Computed values

According to r2SCAN+rVV10, the band of the bend of H bonded to two Si (the lower in wavenumber of 2 such; one mode per cell) at the reacting site after the step Cl* + H* → HCl(g) (with both atoms from the first of two neighbouring top atoms that aren't dimerised (SiH-Cl and SiH-H); each site atom also has an outer H) on otherwise H-covered Si(001)-2×1 (2.4 nm² cell) (remark: not checked against measurements; this method's intensities are noisy on Si and Ge, and weak ones by twofold or more; the product may have lower forms) has a surface-normal component of the infrared intensity per cell of 0.1 km/mol. At the r2SCAN+rVV10 level, the band of the antisymmetric deformation of SiH3 bonded to O (2 modes per cell) at the reacting site after the step O-H* + SiH3(NiPr2) → O-SiH3* + HNiPr2 on low-cristobalite SiO2(101) (single-silanol coverage: 4.9 nm⁻²) (1.6 nm² cell) (remark: not checked against measurements; the product may have lower forms) shows a surface-normal component of the infrared intensity per cell of 3.3 km/mol.